Computed values

| Crystal | Space group | Case | Functional | Remark | Highest phonon wavenumber at q = 0 (without LO–TO splitting) [cm^-1] |
|---|---|---|---|---|---|
| zincblende MgSe | - | biaxially strained by +1.5% in the (111) plane | PET-MAD-S 1.6 (machine-learned potential) | without LO-TO splitting | 269 |
| CsRbHOBr | No. 8 | - | SevenNet-l3i5 (machine-learned potential) | without LO-TO splitting | 3686 |
| IrGa2 | No. 225 | - | SevenNet-0 (machine-learned potential) | without LO-TO splitting | 165 |
| RhBiSe | P213 | - | PET-MAD-S 1.6 (machine-learned potential) | without LO-TO splitting | 217 |